| formula | symmetry | case | method | remark | result |
|---|---|---|---|---|---|
| orthorhombic Hf1 O2 | Pca21 | O-site vacancy, on the O site with 4 Hf neighbours at a mean 2.18 Å, net spin 1 μB at charge +1 and 0 μB at charge 0, in a metastable form at charge +1 | DD-r²SCAN | - | (0/+1) level relative to the valence band maximum 4.33 eV; (0/+1) level's depth below the conduction band minimum 2.55 eV |
| zinc-blende SiC | - | Fe atom occupying a Si lattice site, in its lowest form at each charge | hybrid DFT (HSE06) | the spin is unsure; not checked against measurements | (0/+1) level relative to the valence band maximum 0.59 eV; pressure dependence of the (+1/0) level above EV, d(ET − EV)/dP 19 meV/GPa; pressure derivative of the (+1/0) level depth below the conduction-band minimum -21 meV/GPa |
| beta-Si3N4 | - | Se atom occupying a N lattice site, on the N site with 3 Si neighbours at a mean 1.74 Å, net spin 0 μB at charge +1 and 1 μB at charge 0, in a metastable form at charge 0 | HISS | one charge is never the lowest (negative U); this method missed its lab check | (0/+1) level relative to the valence band maximum 5.19 eV; (0/+1) level's depth below the conduction band minimum 1.44 eV |